crystal  space group  system  functional  result
Bi2La4O3  P-6m2  -  GGA-PBE  volume per atom 26.0 A^3/atom
MnRh  Pm-3m  -  GGA-PBEsol  D(E) averaged from about 0.2 eV below to about 0.2 eV above EF 0.766 states/eV per atom; average electron speed at the Fermi level 4.104 10⁵ m/s; spin polarization near EF 76.34 %; Hill-averaged shear modulus GH 95.88 GPa; polycrystalline Young's modulus (Hill) 249.2 GPa; elastic stiffness constant C11 294.1 GPa
CdPb5S4Se2  C2/m  -  GGA-PBE  ρ 7.327 g/cc; mean nearest-neighbour (NN) spacing 2.870 Å; unit-cell edge length a 21.82 Å; unit cell dimension b 4.273 Å; unit cell dimension c 7.369 Å; lattice parameter β (conventional cell) 108.9 deg
BeF4Pb  Pnma  pressurized to 2 GPa  rev-vdW-DF2  calculated band-gap energy 5.18 eV